Calculated properties

Q: What does DFT (PBEsol) give for CuZnRh2Ti2 in C2/m, #12?
A: The mean atomic volume is 14 Å3/atom.

Task: estimate the r2SCAN+SOC result for the (110) surface of SnCuRhTi in F-43m, #216 (6.6 Å thick film) (remark: doubtful: it includes the strain energy of another functional's geometry).
Answer: surface energy σ 1.5 J/m^2

Task: estimate the HSEsol result for the (100) surface of ZnLiKTe2 in I-4m2, #119 (17.3 Å thick film).
Answer: E_vac − E_VBM 4.9 eV

Task: estimate the BEEF-vdW result for Te(Se) in Bi2Ag2O2SSe in P4mm, #99 (1-in-4 replacement) (remark: doubtful: it includes the strain energy of another functional's geometry).
Answer: substitution energy 0.4 eV

Q: What does HSE06 hybrid DFT give for Sn(Ge)⁰ in SnIn2GeTe4 in P2/m, #10 (32-atom supercell, referenced to the pure elements) (remark: doubtful: it includes the strain energy of another functional's geometry)?
A: The defect formation enthalpy ΔH_f is -0.5 eV.

Task: estimate the r2SCAN meta-GGA result for Co(Ti)⁰ (next to 4 Co, 1 Rh and 9 Ti) in CoRhTi4 in P4/mmm, #123 (24-atom supercell, referenced to the pure elements) (remark: doubtful).
Answer: defect formation enthalpy ΔH_f 0.8 eV

Q: What does HSE06 hybrid DFT give for the (100) surface of Ti8Si in I4/mmm, #139 (17.2 Å thick film) (remark: doubtful: it includes the strain energy of another functional's geometry)?
A: The surface energy σ is 2.1 J/m^2.

Task: estimate the r2SCAN+rVV10 result for Si substituting for Al in In2CrAlO6 in R3 (1 in 4).
Answer: substitution energy 2.8 eV

Q: What does DD-r2SCANH give for SrAg2S2 in I4/mmm?
A: The calculated E_g is 1.7 eV.

Task: estimate the r2SCAN+D3(BJ) result for AlTi4SiN2 in P-6m2, #187.
Answer: near-Fermi-level density of states (DOS, window half-width ≈ 0.2 eV) 0.430 states/eV per atom

Q: What does DFT (PBEsol) give for Na2SrSeS in C2/m, #12?
A: The heat of formation is -1.5 eV per atom.

Task: estimate the r2SCAN meta-GGA result for Al(Hf)⁰ (site 1 of 2) in AlHf4C2Te in P-6m2, #187 (32 atoms per supercell).
Answer: near-Fermi-level density of states (DOS, window half-width ≈ 0.4 eV) 0.274 states/eV per atom

Q: What does PBEsol0 give for Sn(Sb) in NaGeSb in P6_3mc, #186 (1-in-8 replacement) (remark: doubtful)?
A: The calculated electronic gap between occupied and empty levels is 0.000 eV, the total magnetic moment per cell is 0.500 Bohr magnetons and the largest on-site spin moment is 0.071 Bohr magnetons.

Task: estimate the MS-B86bl result for a sheet of HfPtSe3Te in C2/m (2 layers).
Answer: calculated E_g 0.0 eV

Task: estimate the TASK result for the (11-20) surface of RbScTe2 in R-3m (6.4 Å film).
Answer: E_vac − E_VBM 4.0 eV

Task: estimate the r2SCAN meta-GGA result for MnMoNb6 in Cmmm, #65.
Answer: mean atomic volume 17 Å3/atom